According to transition-state theory on optB88-vdW//r2SCAN+rVV10, the reaction O-H* + Cu(dmap)2 → O-Cu(dmap)* + Hdmap (Cu(dmap)2 = bis(1-dimethylamino-2-propoxo)copper) on methylated a-SiO2 (SiOCH model) with 2.8 Si-CH3 and 1.4 OH per nm² (1.45 nm² supercell, gas pressure 10 Pa) (remark: not checked against measurements; one patch of a glass that a learned potential made; the slab may have a lower form) has an Arrhenius activation energy of the gaseous product's desorption step, 250 °C of 1.07 eV and a log10[k_des(product) (s⁻¹)] at 250 °C of 9.0.
According to transition-state theory on ωB97M-V//r2SCAN+rVV10, the reaction C8H18O3P* + H2O → OctPO3H2 + OH* at a full inhibitor layer of octylphosphonic acid (bound by OctPO3H2 + OH* → PC8H17O3* + H* + H2O; 5.0 per nm²) on amorphous HfO2 with 6.7 OH per nm² (1.19 nm² cell, gas at 10 Pa) (remark: r2SCAN+rVV10 missed its lab check on layers' densities and losses; one patch of a glass that a learned potential made; other bonds change too; with estimated vibrations) has an Arrhenius activation energy of the gaseous product's desorption step, 250 °C of 1.29 eV and a log10[k_des(product) (s⁻¹)] at 250 °C of 9.9.
According to transition-state theory on optB88-vdW//r2SCAN+rVV10, the reaction [CH3O3S]* + Ru(tmm)(CO)3 → [CH3O3S]Ru(tmm)(CO)2* + CO (Ru(tmm)(CO)3 = tricarbonyl(trimethylenemethane)ruthenium) at a full inhibitor layer of methanesulfonic acid (bound by MeSO3H → CH3SO3* + ½ H2; 5.6 per nm²), less one molecule per cell, on bare TiN(100) surface (1.78 nm² supercell, gas pressure 10 Pa) (remark: not checked against measurements; its electronic state is in doubt; with estimated vibrations) has an Arrhenius activation energy of the gaseous product's desorption step, 250 °C of 0.85 eV and a log10[k_des(product) (s⁻¹)] at 250 °C of 7.6.
According to transition-state theory on optB88-vdW//r2SCAN+rVV10, the reaction Si-H* + MoOCl4 → Si-MoOCl3* + HCl on H-passivated Si(110) with a single H bonded to every outermost Si atom (1.25 nm² supercell, gas pressure 10 Pa) (remark: not checked against measurements) has an Arrhenius activation energy of the gaseous product's desorption step, 250 °C of 0.19 eV and a log10[k_des(product) (s⁻¹)] at 250 °C of 12.3.
At the transition-state theory on optB88-vdW//r2SCAN+rVV10 level, the reaction [C2H4S2]H* + Hf(NMe2)4 → [C2H4S2]Hf(NMe2)3* + HNMe2 (Hf(NMe2)4 = tetrakis(dimethylamido)hafnium) at a full inhibitor layer of 1,2-ethanedithiol (bound by ethanedithiol + NH2* → C2H5S2* + NH3; 3.4 per nm²) on NH2/NH-terminated amorphous Si3N4 (4.3 NH2/nm², 4.3 NH/nm²) (1.16 nm² supercell, gas pressure 10 Pa) (remark: not checked against measurements; its edge-sharing tetrahedra may be unusually reactive; one patch of a glass that a learned potential made; the reference layer relaxed to a lower form; the slab has a lower form; with estimated vibrations) shows an Arrhenius activation energy of the gaseous product's desorption step, 250 °C of 0.72 eV and a log10[k_des(product) (s⁻¹)] at 250 °C of 12.0.